Crystal	Space group	Theory	Formation energy per atom [eV/atom]
Mg2ZrCr	P4/nmm	r2SCAN meta-GGA	0.0